Ni2YB2C (100) in I4/mmm, thickness t = 3.5 Å / r²SCAN (remark: doubtful: it includes the strain energy of another functional's geometry) / E_surf 2.30 J/m^2
monoclinic GaAlO3 (100) in C2/m, thickness t = 5.2 Å / PET-MAD-S 1.6+D3(BJ) (machine-learned potential) / E_surf 1.09 J/m^2
ordered Ga0.5Al0.5As0.5Sb0.5 (11-20) in R3m, thickness t = 4.2 Å / PBE / E_surf 0.40 J/m^2
rock-salt CaSe (110) in Fm-3m, thickness t = 4.2 Å / PBE / E_surf 0.63 J/m^2
Ag2Al5 in R-3m, (11-20) surface, 7.2 Å film / r²SCAN (remark: doubtful: it includes the strain energy of another functional's geometry) / E_surf 1.01 J/m^2
Fe3Mn2 (001) in Fmmm, thickness t = 9.9 Å / MEAM (force field) / E_surf 2.32 J/m^2
ordered Mg0.25Zn0.75O (11-20) in P3m1, thickness t = 4.8 Å / LDA / E_surf 1.38 J/m^2
NiPd in P-3m1, (10-10) surface, 4.7 Å film / SevenNet-0 (machine-learned potential) / E_surf 1.23 J/m^2
CsCl-type CsBr (110), thickness t = 12.0 Å / SevenNet-0 (machine-learned potential) / E_surf 0.09 J/m^2
SrHfZn2 in P4/mmm, (110) surface, 9.8 Å film / PBE / E_surf 0.75 J/m^2
In3P2Sb in I-4m2, (100) surface, 4.3 Å film / PBE (remark: doubtful: it includes the strain energy of another functional's geometry) / E_surf 0.41 J/m^2
MoGe2 in Pnma, (010) surface, 6.9 Å film / PBE / E_surf 1.72 J/m^2
TaLaBa2O6 (010) in C2/m, thickness t = 9.1 Å / SevenNet-0 (machine-learned potential) / E_surf 1.00 J/m^2
rutile HfO2 in P42/mnm, (001) surface, 9.6 Å film / LDA (remark: doubtful: it includes the strain energy of another functional's geometry) / E_surf 2.21 J/m^2
sinoite (Si2N2O), (010) facet, thickness t = 11.0 Å / PBE (remark: doubtful: it includes the strain energy of another functional's geometry) / E_surf 2.02 J/m^2
RuPdSi4 in R-3m, (11-20) surface, 4.0 Å film / PBE / E_surf 1.04 J/m^2
Al2InSb3 (100) in I-4m2, thickness t = 11.1 Å / WC (remark: doubtful: it includes the strain energy of another functional's geometry) / E_surf 0.55 J/m^2
K2ClI in R-3m, (11-20) surface, 6.8 Å film / LDA / E_surf 0.28 J/m^2
chalcopyrite SnBeAs2 (110), thickness t = 7.9 Å / PET-MAD-S 1.6 (machine-learned potential) / E_surf 0.84 J/m^2
TiNbO4 in Cmmm, (100) surface, 13.2 Å film / SevenNet-l3i5 (machine-learned potential) / E_surf 0.61 J/m^2
TiNbCN in R3m, (11-20) surface, 4.6 Å film / PBEsol / E_surf 3.26 J/m^2
In6CuAg (110) in C2/m, thickness t = 11.7 Å / PBE / E_surf 0.33 J/m^2
Mg2SnSiN4 in I-4, (100) surface, 4.7 Å film / PET-OMat-S (machine-learned potential) / E_surf 1.51 J/m^2
CoNi4 in C2/m, (001) surface, 5.2 Å film / EAM (force field) / E_surf 2.08 J/m^2
PtPdSi2 in P21/m, (010) surface, 7.1 Å film / PET-OMat-S (machine-learned potential) / E_surf 1.31 J/m^2
Zr2CN (110) in P4/mmm, thickness t = 7.0 Å / PET-OMat-S (machine-learned potential) / E_surf 1.36 J/m^2
hexagonal delafossite CuScO2 (11-20), thickness t = 6.4 Å / PBE (remark: doubtful: it includes the strain energy of another functional's geometry) / E_surf 0.96 J/m^2
Ag3Au (0001) in P63/mmc, thickness t = 9.6 Å / PET-OMAD-S (machine-learned potential) / E_surf 0.97 J/m^2
α-cristobalite SiO2 (001) in P41212, thickness t = 12.4 Å / PBE / E_surf 1.91 J/m^2; vs expt.: SiO2 (phase not stated): mean surface energy 0.307 J/m² (silica)
Ga2InSbAs2 (11-20) in P3m1, thickness t = 6.4 Å / PBE+D3 (remark: doubtful: it includes the strain energy of another functional's geometry) / E_surf 0.65 J/m^2
2H-ZnS (11-20), thickness t = 9.5 Å / PBEsol / E_surf 0.48 J/m^2
Ta2B (001) in Pbcn, thickness t = 11.3 Å / PBE (remark: doubtful: it includes the strain energy of another functional's geometry) / E_surf 3.07 J/m^2